Computed values

AlScY [I4/mmm]; DFT-r2SCAN; formation energy from the elements: -0.3 eV atom⁻¹